* AlMg2AgS4 in I-4, tetragonal: hybrid DFT (HSE06) theoretical band gap 3.5 eV